| compound | space group | system | method | remark | result |
|---|---|---|---|---|---|
| SrAu2Al2 | #129 | - | r2SCAN | - | vibrational free energy F_vib at T = 50 K 26 meV atom⁻¹; vibrational free energy F_vib at T = 100 K 20 meV atom⁻¹; vibrational free energy F_vib at T = 200 K -4 meV atom⁻¹; vibrational free energy F_vib at T = 298 K -40 meV atom⁻¹; vibrational free energy F_vib at T = 600 K -192 meV atom⁻¹; vibrational free energy F_vib at T = 1000 K -453 meV atom⁻¹ |
| tetragonal YNbO4 | - | Nb 3d core level, reference: niobium, in space group 229 | r2SCAN | - | core-level-to-VBM binding energy difference 204.44 eV; binding energy shift ΔE_B 2.14 eV; initial-state BE shift 0.15 eV; core-level shift due to final-state effects 1.99 eV |
| Ag2MgGeS4 | #82 | - | r2SCAN | - | pressure coefficient of the highest-frequency mode 8.3 cm-1/GPa; γ_i of the highest-frequency mode 1.34; smallest Gruneisen parameter of phonon modes at 50 cm-1 and above 0.51; volumetric elastic modulus 61 GPa |
| LiCaSb | Pnma | - | r2SCAN + SOC | The undoped crystal's own electrons and holes change the coefficient by 10 μV/K or more up to 10¹⁸ per cm³ at 900 K, and the second set's often at heavier doping and lower temperature too. Those values hang on the gap, and on giving electrons and holes the same relaxation time. r2SCAN usually makes a gap too narrow. HSE06 gives these bands a gap of 1.06 eV | Seebeck coefficient at zero doping and T = 600 K 132 μV/K; Seebeck coefficient at zero doping and T = 900 K 68 μV/K |